Compound  Symmetry  Case  Theory  Remark  Result
Mg5In2Sn2  C2/m  (001) surface, 18.5 Å film  PBEsol  -  surface energy 0.64 J/m²
Cu2MgP2O8  P1  neutral phosphorus self-interstitial, 26 atoms/cell  r2SCAN  doubtful: the moment doesn't fit the electron count, so bands are partly filled on this k-mesh  total magnetic moment per cell 1.582 μB; maximum local spin moment 0.519 μB
In2AgNaTe4  I-42m  -  r2SCAN  -  average electron effective mass 0.11 m₀
Rh5CoMn2Ti8  I4/mmm  -  PET-OMat-S (machine-learned potential)  -  Hill shear modulus 48.42 GPa; aggregate Young's modulus Y (VRH) 133.1 GPa; highest Γ-point phonon frequency of the simulation cell 335.2 cm^-1; mixing energy relative to Ti4MnRh3 and Ti4MnCo3 in the P4/mmm structure -0.372 meV per atom; VRH Poisson's ratio 0.374; aggregate compressional wave velocity VP 5.579 km s⁻¹
Ag2ClF2  Fddd  -  optB88-vdW  -  calculated band-gap energy 0.00 eV
ZrPdAs2  P4/nmm  (100) surface plane, film 13.5 angstroms in thickness  HSE06  -  E_vac − EF 4.56 eV
Ag2CuInSe4  I-42m  (100) surface, 10.7 Å film  r2SCAN+SOC  doubtful: it includes the strain energy of another functional's geometry  surface energy 0.30 J/m²
NiC2N2S2  C2/m  neutral nitrogen antisite on the sulfur site, 42 atoms/cell  PBEsol+DMFT  -  maximum PM-phase persistent d-shell moment 1.746 μB; largest instantaneous d-electron local moment 1.833 μB
dihafnium sulfide (Hf2S)  P6_3/mmc  (11-20) surface plane, film 8.4 angstroms in thickness  PET-OMat-S (machine-learned potential)  -  surface energy 1.74 J/m²
CuPN2  I-42d  substitutional indium on the phosphorus site, 1 of 8 replaced  SOGGA11  doubtful: it includes the strain energy of another functional's geometry  substitution energy 3.31 eV
Mo2WTaC4  P3m1  substitutional boron on the carbon site (next to 3 Ta and 3 W), 1 of 16 replaced  r2SCAN  -  electronic density of states near the Fermi level (within about 0.4 eV) 0.369 states/eV per atom
Zn4Mg3S5Se2  R3m  substitutional bromine on the selenium site (next to 4 Mg), 1 of 6 replaced  r2SCAN  -  unit cell dimension a 3.956 Å; lattice parameter c 68.60 Å; average distance from the dopant site to its 4 nearest neighbors 2.724 Å; volumetric strain based on volume per atom 1.618 %
AlInV4C2  P-6m2  neutral aluminum antisite on the vanadium site (site 2 of 2), pure-element reservoirs, 32-atom supercell  r2SCAN  -  defect formation enthalpy ΔHf 1.37 eV
Ti2MoCo9  R3m  neutral Co vacancy (site 1 of 3), 36-atom cell  PBEsol  -  electronic density of states near the Fermi level (within about 0.4 eV) 1.305 states/eV per atom
Ga2Co5Mn  I4/mmm  -  r2SCAN  without LO-TO splitting  highest phonon wavenumber at q = 0 (without LO–TO splitting) 296 cm^-1
GaAg2Ca3  P4/mmm  substitutional lanthanum on the calcium site (next to 8 Ag), La doping level: 8.33%  r2SCAN  -  unit cell dimension a 3.649 Å; lattice parameter c 11.28 Å; average distance from the dopant site to its 8 nearest neighbors 3.225 Å; volumetric strain based on volume per atom 1.078 %
CuScOS  P4/nmm  (100) surface plane, film 12.6 angstroms in thickness  HSE06  -  ionization potential (IP) 4.91 eV
infinite-layer SrCuO2  P4/mmm  Sc substituting for Sr, 1 in 8  HSE06  -  electronic density of states near the Fermi level (within about 0.4 eV) 0.130 states/eV per atom
CaSr2BaSb2O  I4mm  (100) surface plane, film 12.3 angstroms in thickness  LDA  -  calculated band-gap energy 0.00 eV
SnNiMg14  Amm2  neutral magnesium vacancy (site 2 of 7), 32 atoms/cell  HISS  -  electronic density of states near the Fermi level (within about 0.4 eV) 0.316 states/eV per atom
RuFeSrO6  P312  -  r2SCAN+rVV10  doubtful: the gap is so narrow that the bands may be inverted  hole effective mass (harmonic mean over directions) 3.354 m₀
Ag5IrSc6  Cmmm  -  r2SCAN+D3(BJ)+SOC  -  electronic density of states near the Fermi level (within about 0.4 eV) 0.719 states/eV per atom
AlAu2Y3  P4/mmm  -  HSE06  -  V/N 23.4 Å3/atom
PdRhTi4  P4/mmm  -  LDA  doubtful: it includes the strain energy of another functional's geometry  formation energy -0.55 eV/atom
AuYSi  P6_3/mmc  neutral yttrium vacancy, 24 atoms/cell  r2SCAN+D3(BJ)-ATM+SOC  -  electronic density of states near the Fermi level (within about 0.4 eV) 0.444 states/eV per atom
Mg6GaO8  Fm-3m  neutral Mg vacancy, 30-atom cell  r2SCAN-L  -  electronic density of states near the Fermi level (within about 0.4 eV) 0.764 states/eV per atom
MoTiS2Se2  P3m1  neutral fluorine interstitial defect, 24 atoms/cell  r2SCAN+D3(BJ)  doubtful: the cell, or its vacuum, may be too small for this result  electronic density of states near the Fermi level (within about 0.4 eV) 0.209 states/eV per atom
Al2Rh3Fe  P4/mmm  -  r2SCAN  -  net magnetic moment μ 0.73 Bohr magnetons per atom
RhNb  -  (101) film, thickness ≈ 11 Å, Zr substituted for the outermost Nb  N12  -  E_vac − EF 3.71 eV
Pt10GeSi4  P-1  Ga substituting for Si (site 2 of 2), 1 in 8  r2SCAN  -  substitution energy 0.30 eV
CdBeSi2As4  I-4  substitutional gold on the cadmium site, 1 of 4 replaced  r2SCAN+D3(BJ)+SOC  -  substitution energy 0.92 eV
Zn6Sr5  Cmmm  neutral zinc vacancy (site 2 of 3), 33 atoms/cell  r2SCAN+SOC  -  electronic density of states near the Fermi level (within about 0.4 eV) 0.809 states/eV per atom